Simulation summary

At the LAK ΔSCF on r2SCAN geometries level, a Zn atom (neighbours O at 1.87, 1.99, 2.06, 2.08 and 2.26 Å; nearest metal Ga at 2.90 Å) in amorphous InGaZnO<sub>4</sub> (melt-quench model no. 5, without defects) (remark: not checked against measurements; a learned potential made the glass) shows a Zn 2p core-level shift (CLS) from the mean Zn binding energy in the pristine film of -0.37 eV. At the r²SCAN level, migration of the B interstitial in WSi<sub>2</sub> (I4/mmm) (top of the minimum-energy path for diffusion along [001], 4 Si and 2 W in the coordination shell of B) (remark: rough, from a coarse k-mesh) shows a relaxation volume ΔV<sub>rel</sub> of 12.1 Å³. At the r2SCAN+rVV10 level, a free-standing (001) film of 8 cation layers cut from tetragonal (P42/nmc) ZrO2 (indexed on a 3.6 × 3.6 × 5.2 Å cell, with 2 × (O replaced by 2 F) on each face per 26 Å² cell) (remark: not checked against measurements; the film left that phase as it relaxed, and what it became depends on the search) shows a mean interplanar spacing of cation planes 1 and 2 over both film surfaces, indexed from each surface inwards of 2.571 Å, a mean interplanar spacing of cation planes 2 and 3 over both film surfaces, indexed from each surface inwards of 2.547 Å, a mean interplanar spacing of cation planes 3 and 4 over both film surfaces, indexed from each surface inwards of 2.550 Å and a mean interplanar spacing of cation planes 4 and 5 over both film surfaces, indexed from each surface inwards of 2.550 Å. At the HSE06 on r2SCAN+rVV10 geometries level, Pca2₁ Hf<sub>0.5</sub>Zr<sub>0.5</sub>O<sub>2</sub> with 3.12% Ca on cation sites, compensated by vacancies on 1.56% of O sites ((001) epitaxial film, biaxial strain of +1%, alloy modelled by one Zr<sub>16</sub>Hf<sub>15</sub>CaO<sub>63</sub> SQS, spatially uniform switching where the spacer layers turn polar and the polar layers turn into spacers) shows a theoretical energy band gap (at the transition state) of 5.11 eV. According to r²SCAN, substitutional Ru on Al sites at the RuAl(110)/TaN(0001) interface (WC-type TaN, Ta-terminated) (lowest-energy site, 1 antisite per 1.51 nm², 6:10 surface-cell coincidence, twist 24.7°, TaN strain 1.6% and -0.5%) (remark: an idealized interface, with no sites tried inside the TaN) has a shortest Ru-Ru bond length at the antisite atom of 2.60 Å, a nearest-neighbour Ru-Ta distance of the antisite atom of 2.60 Å, a nearest-neighbour Ru-Al distance of the antisite atom of 2.79 Å, a Ru-antisite Bader charge of -0.51 e, a Hirshfeld-derived magnetic moment on the antisite Ru atom of 0.00 Bohr magnetons and a volume of the Voronoi cell centred on the Ru antisite atom of 14.7 Å³. At the r2SCAN+rVV10 level, the reaction H* + H* → H2(g) (recombinative desorption; both atoms leave one Ge atom) with both atoms from the first of two neighbouring top atoms that aren't dimerised (GeH-H and GeH-H) on H-covered Si(001)-2×1, with its top two layers of Ge (2.36 nm² simulation cell) (remark: this method missed its lab check on barriers) shows a ΔE‡ of 1.67 eV and an E<sub>a</sub>,rev (from adsorbed products) of 0.60 eV. According to r2SCAN+rVV10, Co_6 cluster adsorbed on Ta(110) (no chemical reaction with the support) (remark: this method missed its lab check; its magnetic state differs between methods) has an energy of the heaped or upright form less the flat-lying form of 1.09 eV. According to HSE06 on r2SCAN+rVV10 geometries, polar o-HfO<sub>2</sub> with 9.38% of the cations replaced by Ti (σ = 0, Hf<sub>29</sub>Ti<sub>3</sub>O<sub>64</sub> SQS (one configuration), homogeneous P reversal through P4_2/nmc) (remark: the tetragonal structure is distorted) has a theoretical energy band gap (at the transition state) of 4.90 eV. At the HSE06 on r2SCAN geometries level, an In atom (neighbours O at 2.06, 2.08, 2.10, 2.16 and 2.18 Å; nearest metal Zn at 2.90 Å; 2.93 Å from the defect) at an O vacancy (charge +2; the missing O was bonded to 3 In; nearest metals In at 2.1 Å, In at 2.3 Å, In at 2.9 Å, Zn at 2.9 Å and Zn at 3.1 Å) in non-crystalline In-Zn oxide of metal composition In:Zn = 1:5 (remark: such values missed their lab check, which had only other elements; a learned potential made the glass; includes a lasting rearrangement of the glass) shows an indium-115 quadrupolar coupling C_Q of 334 MHz and an asymmetry η<sub>Q</sub> of the quadrupole coupling tensor of 0.60. According to r2SCAN+rVV10//rev-vdW-DF2, CH<sub>3</sub>CO adspecies on the Al termination of RuAl(100) (remark: the same calculation in rev-vdW-DF2 missed its lab check) has a formation energy E<sub>f</sub> with respect to gaseous CH<sub>4</sub>, H<sub>2</sub>O and H<sub>2</sub> of 1.82 eV. According to HSE06//r2SCAN+rVV10, the removal of one surface atom as SiCl4(g) on SiO<sub>2</sub>(0001) α-quartz slab, initially clean with siloxane termination, following replacement of oxygen by chlorine (7.0 O nm⁻², 2 Cl for each) (in-plane supercell area: 1.44 nm2) (remark: not checked against measurements; a rebuilt layer, which a real surface needn't reach; an upper bound) has an energy required for removal at the least strongly held site found, any ligands being taken from the surface of 3.12 eV. According to HSEsol, a Re-on-Ga substitution (Re<sub>Ga</sub>) in wurtzite GaN (lowest-energy configuration for each charge state) (remark: not checked against measurements) has a minimum principal component of the elastic dipole tensor for q = 0 (positive = expansive) of 1.9 eV, a second-largest principal component of the elastic dipole tensor for charge state 0 (positive if the defect expands the lattice) of 6.7 eV and a maximum eigenvalue of the elastic dipole tensor P<sub>ij</sub> for q = 0 (positive = expansive) of 6.7 eV.